- single Cu atom adsorbed on a pseudomorphic Co single layer on Cu(100): transition-state theory on RPBE with PBEsol's prefactor (remark: not checked against measurements; the added element's arrangement is assumed) site-to-site jump frequency per path along the easiest direction at 25 °C 14000 s⁻¹, site-to-site jump frequency per path along the easiest direction at 100 °C 680000 s⁻¹, site-to-site jump frequency per path along the easiest direction at 250 °C 5.7e+07 s⁻¹, site-to-site jump frequency per path along the easiest direction at 400 °C 6.6e+08 s⁻¹
- a single Mo adatom on one layer of pseudomorphic Au on Ru(0001): transition-state theory on RPBE with r2SCAN+rVV10's prefactor (remark: not checked against measurements; the added element's arrangement is assumed; only a scale, as the barrier is under 3 kT) site-to-site jump frequency per path along the easiest direction at 250 °C 9.5e+10 s⁻¹, site-to-site jump frequency per path along the easiest direction at 400 °C 1.7e+11 s⁻¹